Computed values

Q: What does ωB97M-V/C-PCM//B3LYP-D4 with no outer waters give for the reaction of [Si(OH)$_{4}$] with C$_{7}$H$_{6}$O$_{3}$ in water to give [Si(C$_{7}$H$_{5}$O$_{3}$)(OH)$_{3}$] and H$_{2}$O (ligand, in any protonation state: salicylate) (remark: not checked against measurements, and ωB97M-V/SMD's mean absolute error on binding constants is 8.1 log units)?
A: The common logarithm of the reaction equilibrium constant at 25 °C is -3.2.

Task: estimate the r2SCAN-D4/SMD//B3LYP-D4 with 12 explicit outer waters result for the uptake of H⁺ and Cl⁻ ions by the [NbO(OH)4(H2O)]⁻ anion in aqueous medium to form [NbOCl(OH)3(H2O)]⁻ plus H2O (remark: not checked against measurements, and ωB97M-V/SMD's mean absolute error on binding constants is 1.8 log units).
Answer: common logarithm of the reaction equilibrium constant at 25 °C 1.8

Q: What does LC-ωPBE-D3(BJ)/SMD//B3LYP-D4 with no outer waters give for [HfF(OH)(H$_{2}$O)$_{5}$]²⁺(aq) + HF(aq) ⇌ [HfF$_{2}$(H$_{2}$O)$_{6}$]²⁺(aq) (remark: not checked against measurements, and ωB97M-V/SMD's mean absolute error on binding constants is 8.1 log units)?
A: The common logarithm of the reaction equilibrium constant at 25 °C is 8.0.

Q: What does DLPNO-CCSD(T)/CBS//B3LYP-D4 plus ωB97M-V/SMD solvation with no outer waters and a literature proton hydration energy give for the aqueous-phase ligand substitution step [TiOCl$_{3}$(OH)]²⁻ + H⁺ + Cl⁻ ⇄ [TiOCl$_{4}$]²⁻ + H$_{2}$O (remark: not checked against measurements, and ωB97M-V/SMD's mean absolute error on binding constants is 8.1 log units)?
A: The common logarithm of the reaction equilibrium constant at 25 °C is 11.9.

Q: What does PBE0-D3(BJ)/SMD//B3LYP-D4 with no outer waters give for the formation of [B(HO$_{2}$)$_{2}$(OH)$_{2}$]⁻ and H$_{2}$O from [B(HO$_{2}$)(OH)$_{3}$]⁻ and H$_{2}$O$_{2}$ in aqueous media (ligand, in any protonation state: peroxide) (remark: not checked against measurements, and ωB97M-V/SMD's mean absolute error on binding constants is 8.1 log units)?
A: The common logarithm of the reaction equilibrium constant at 25 °C is 0.8.

Task: estimate the ωB97M-V/SMD//B3LYP-D4 with 12 explicit outer waters result for the formation of [CrOF$_{5}$]⁻ and H$_{2}$O from [CrOF$_{4}$(OH)]⁻ and HF in aqueous media (remark: not checked against measurements, and ωB97M-V/SMD's mean absolute error on binding constants is 1.8 log units; a relaxation didn't converge; a species often fell apart among outer waters).
Answer: common logarithm of the reaction equilibrium constant at 25 °C -6.1 and standard Gibbs energy of reaction (Δ$_{r}$G°) at 25 °C 34.7 kJ/mol

Q: What does ωB97M-V/SMD//B3LYP-D4 with no outer waters give for the reaction of [MoO$_{2}$(H$_{2}$PO$_{4}$)(OH)(H$_{2}$O)$_{2}$] with H$_{3}$PO$_{4}$ in water to give [MoO$_{2}$(H$_{2}$PO$_{4}$)$_{2}$(H$_{2}$O)$_{2}$] and H$_{2}$O (ligand, in any protonation state: phosphate) (remark: not checked against measurements, and ωB97M-V/SMD's mean absolute error on binding constants is 8.1 log units)?
A: The common logarithm of the reaction equilibrium constant at 25 °C is 1.6 and the standard Gibbs energy of reaction (Δ$_{r}$G°) at 25 °C is -9.4 kJ/mol.

Q: What does r2SCAN-D4/SMD//B3LYP-D4 with 12 explicit outer waters give for the substitution step from [NbO(OH)4(H2O)]⁻ to [NbO(H3SiO4)(OH)3(H2O)]⁻ in water (H4SiO4 consumed, H2O released) (ligand, in any protonation state: silicate) (remark: not checked against measurements, and ωB97M-V/SMD's mean absolute error on binding constants is 1.8 log units)?
A: The common logarithm of the reaction equilibrium constant at 25 °C is 0.7.